Simulation summary

α-cristobalite SiO2(101) with 4.9 single silanols per nm², reaction O-H* + Hf(NEt2)4 → O-Hf(NEt2)3* + HNEt2 (first ligand exchange), 1.63 nm² cell by rev-vdW-DF2//r2SCAN+rVV10 (remark: not checked against measurements; includes a rearrangement after desorption; other bonds change too) -> E_des of the gaseous product -0.52 eV